DFT results

Within r²SCAN on r²SCAN+rVV10 geometries, an M-phase (P21/c) Hf0.5Zr0.5O2 (-111) film with 6 layers of metal ions and vacuum on both sides (Hf and Zr in alternate planes, with 2 H2O taken up on each face, doped with 1 Si for Hf per 44 Å² cell, dopants in the outermost cation layer at the face with the higher vacuum level before doping) (remark: the same calculation in r2SCAN+rVV10 missed its lab check; includes a lasting rearrangement of the host) is found to have a Si segregation energy relative to the slab centre (negative if favourable) of -1.253 eV per Si.